Compound  System  Theory  Remark  Result
TiN(001)/m-HfO2(010)/TiN(001) stack with 7.5 extra O atoms per nm²  O on N's site (0.3 Å into the electrode from the electrode's outer plane; nearest its centre are O at 0.0 Å, Ti at 2.0 Å and Ti at 2.0 Å) in a stack  PBEsol on r²SCAN geometries  atoms' shifts narrowly missed their lab check; one small model of the interface  initial-state N 1s binding-energy shift caused by the defect (one atom 2.9 Å from the defect's centre, the higher in value of 2 sorts there) 0.22 eV; initial-state Ti 2p binding-energy shift caused by the defect (one atom 2.9 Å from the defect's centre) 0.00 eV; initial-state N 1s binding-energy shift caused by the defect (one atom 3.0 Å from the defect's centre) 0.01 eV; initial-state N 1s binding-energy shift caused by the defect (one atom 3.1 Å from the defect's centre) -0.02 eV; initial-state O 1s binding-energy shift caused by the defect (one atom 3.1 Å from the defect's centre) 0.07 eV; initial-state N 1s binding-energy shift caused by the defect (one atom 3.2 Å from the defect's centre) -0.01 eV
Al2O3/GaN(0001)  Ga vacancy (charge +3; 4.2 Å into the GaN from the interface at the N face (000-1) of GaN; nearest its centre are N at 0.7 Å, N at 1.6 Å and N at 1.7 Å) in a stack  PBEsol on HSE06 geometries  atoms' shifts narrowly missed their lab check; one small model of the interface; the glass has partly ordered; atoms move off their sites  initial-state N 1s binding-energy shift caused by the defect (one atom 0.7 Å from the defect's centre) 4.27 eV; initial-state N 1s binding-energy shift caused by the defect (one atom 1.6 Å from the defect's centre) 2.52 eV; initial-state N 1s binding-energy shift caused by the defect (one atom 1.7 Å from the defect's centre) 2.32 eV; initial-state N 1s binding-energy shift caused by the defect (one atom 2.1 Å from the defect's centre) -0.61 eV; initial-state Ga 2p binding-energy shift caused by the defect (one atom 3.1 Å from the defect's centre, the 3rd highest in value of 3 sorts there) 0.23 eV; initial-state Ga 2p binding-energy shift caused by the defect (one atom 3.1 Å from the defect's centre, the 2nd highest in value of 3 sorts there) 1.01 eV
HfO2/GaN(0001)  N dangling bond (backed by three Ga) (charge -1; 1.1 Å into the GaN from the interface at the N face (000-1) of GaN; nearest its centre are N at 0.0 Å, Ga at 1.8 Å and Ga at 1.9 Å) in a stack  PBEsol on HSE06 geometries  atoms' shifts narrowly missed their lab check; one small model of the interface  initial-state N 1s binding-energy shift caused by the defect (one atom 0.0 Å from the defect's centre) -1.40 eV; initial-state Ga 2p binding-energy shift caused by the defect (one atom 1.8 Å from the defect's centre) -0.56 eV; initial-state Ga 2p binding-energy shift caused by the defect (mean over 2 atoms 1.9 Å from the defect's centre) -0.61 eV; initial-state O 1s binding-energy shift caused by the defect (one atom 3.0 Å from the defect's centre) -0.16 eV; initial-state Ga 2p binding-energy shift caused by the defect (one atom 3.0 Å from the defect's centre) -0.34 eV; initial-state N 1s binding-energy shift caused by the defect (mean over 3 atoms 3.1 Å from the defect's centre, the 3rd highest in value of 3 sorts there) -0.38 eV